First-principles data

| crystal | symmetry | case | functional | result |
|---|---|---|---|---|
| Ti3VO8 | C2/m | - | DFT-PBEsol | mean nearest-neighbour (NN) distance of titanium for a coordination number of 6 1.954 Å |
| CoB | Pnma | (010) surface, 4.6 Å film | DFT-PBEsol | surface energy γ 3.48 J/m2 |